Computed values

Calculations on FeGa₄ (space group #229) with MACE-MPA-0 (machine-learned potential) yield a volume of 16.7 Å³/atom.
Calculations on HfTaNb₂C₄ (space group #187) (uniaxially strained by -2.25% along [0001]) with SevenNet-0 (machine-learned potential) yield a volume of 13.5 Å³/atom.